DFT results

| crystal | symmetry | system | functional | generalised configuration coordinate offset ΔQ between the +3 and +2 charge states [amu^½ Å] | largest atomic displacement between the +3 and +2 charge states [Å] |
|---|---|---|---|---|---|
| 4H-SiC | P63mc | F on C's site next to a vacancy of C, on the quasi-cubic site of C and the quasi-cubic site of C, net spin 0 μB at charge +3 and 1 μB at charge +2, in a metastable form at charge +3 | HISS | 1.60 | 0.20 |